otherwise clean GaP(110) surface, reaction AsH2C(CH3)3(g) + CH3* → AsHC(CH3)3* + CH4(g) (exchange with a surface group; the molecule's H atom bonds to the surface group's C atom, and the rest of the molecule stays on the surface) at a surface Ga atom, a neighbouring P bears H, 1.25 nm² cell / r2SCAN+rVV10 (remark: not checked against measurements) / ΔE‡ relative to the adsorbed reactants 1.67 eV / ΔE_TS (vs. separated reactants) 0.61 eV / reverse energy barrier from the product state before desorption 1.54 eV
the aqueous cleavage of the Si-O bond of SiF3-OSn(OH)3 (a cluster model of a silicate of Sn) by acid hydrolysis with H3O⁺, 3 further explicit waters, etchant at 1 mol/L, associative path / r2SCAN-D4/SMD//B3LYP-D4 (remark: this method missed its lab check; includes the metal's uptake of water; the metal may hold too few waters; forms with a further bridge, which can be much lower, were left out) / relative Gibbs energy of the pre-reactive complex (25 °C, separated reactants as zero) -37.4 kJ mol⁻¹ / free energy of TS1 (Si–O formation with H transfer) relative to the isolated reactants at 25 °C -16.8 kJ mol⁻¹ / G(first intermediate, adduct) − G(separated reactants) at 25 °C -26.6 kJ mol⁻¹ / relative Gibbs energy of the adduct INT2 (25 °C, separated reactants as zero) -24.3 kJ mol⁻¹ / Gibbs free energy of TS3 (Si-O bond cleavage) relative to the separated reactants at 25 °C -10.5 kJ mol⁻¹ / ΔG_PC relative to isolated reactants (T = 25 °C) -22.6 kJ mol⁻¹
shorted capacitor of wurtzite AlN (0001) on Pt(111) and under Ti-ended TiN(111), 8 cation planes thick, fcc Pt and rock-salt TiN strained to fit the film, abrupt single-domain model, polarized away from the top interface, planes counted from the interface that the polarization points away from / r2SCAN+rVV10 (remark: not checked against measurements) / average Bader charge of the cations in cation plane 7 2.40 e / average Bader charge of the cations in cation plane 8 2.35 e
amorphous InGaZnO_x (In/Ga/Zn molar ratio 5/1/6), Zn atom (bonded to 5 O; 3.20 Å from the defect) at an O vacancy with one H 2.4 Å away (charge -1; as H on metal; the missing O was bonded to 1 In and 2 Zn; the metals nearest to the vacant site are Zn at 1.5 Å, Zn at 1.6 Å, In at 2.4 Å, Zn at 2.8 Å and Zn at 2.9 Å) / DFT (r2SCAN) (remark: such values missed their lab check; a learned potential made the glass; it may ionize in a larger cell; metals trap two of the electrons, and in HSE06 such forms are almost never as stable as charge +1) / ⁶⁷Zn quadrupolar coupling constant C_Q 13.7 MHz / quadrupolar asymmetry parameter η_Q 0.27
Si-I, substitutional Ge impurity adjacent to a substitutional Au impurity, net spin 2 μB at charge +1 and 3 μB at charge 0 / HISS (remark: the spin is unsure; from an extrapolated curve; such barriers missed their lab check, and real ones can be far lower) / classical hole capture barrier at charge 0 from the configuration coordinate diagram 0.09 eV
Al6 Re1 (Cmcm), Cl substituting for Al in an off-center position, the 8f Al site / DFT (r2SCAN) (remark: only metastable, as the same atoms are lower as a pair) / point-defect relaxation volume from a 224-site supercell calculation 6.7 Å3 / minimum interatomic distance between the defect atom and Re 2.44 Å / Δr(Cl), displacement of the defect atom from the site centre 0.71 Å
single interstitial Ir atom in a-Ta2O5, mean over cells' lowest sites / HSE06 on r2SCAN geometries (remark: not checked against measurements; a learned potential made the glass) / (3+/+) transition level above the valence band 2.75 eV / (+/-) transition level above the valence band 3.47 eV
product adduct in the gas-phase ligand-exchange reaction of MoCl5 with In(CH3)3 to give Mo(CH3)Cl4 and In(CH3)2Cl, doublet / r2SCAN-D4//ωB97X-D3(BJ) (remark: not checked against measurements) / H_rel (298 K, separated reactants as zero) -147.0 kJ mol⁻¹